compound & system & method & remark & E$_c$ − ε(0/2-) [eV] \\
\hline
interstitial O in a-InGaZnO$_4$ cooled at a rate of 270 K ps⁻¹ & at a site where it rests at charge 0 as a peroxide ion, with O bonded to In at 2.18 Å, In at 2.21 Å, and O bonded to In at 2.11 Å & HSE06 (relaxed in HSE06) & a learned potential made the glass; not checked against measurements, and a related check on crystals missed; the RPA puts such levels lower in energy; one site in one model & 0.91 \\